DFT results

Calculations on HfTi$_{2}$Mo in P4/mmm, tetragonal with r2SCAN yield a states at the Fermi level of 1.53 per eV per atom.

With r2SCAN, we obtain for La$_{3}$Rh$_{2}$Ge$_{4}$ in C2/m, monoclinic a states at the Fermi level of 0.45 per eV per atom.

With r2SCAN, we obtain for YPd4Au5 in C2/m a states at the Fermi level of 0.31 per eV per atom.

Calculations on IrPd$_{2}$Sn$_{4}$ in R-3m, rhombohedral with r2SCAN yield a states at the Fermi level of 0.33 per eV per atom.

With r2SCAN, we obtain for ScZr5P6 in C2/m a states at the Fermi level of 0.41 per eV per atom.

Calculations on Ti$_{2}$Pd$_{3}$Al in Cmmm, orthorhombic with r2SCAN yield a states at the Fermi level of 0.70 per eV per atom.

With r2SCAN, we obtain for CaPd$_{6}$Zn$_{5}$ in Cmmm, orthorhombic a states at the Fermi level of 0.23 per eV per atom.

With r2SCAN, we obtain for MgIrB in P-6m2, hexagonal a states at the Fermi level of 0.25 per eV per atom.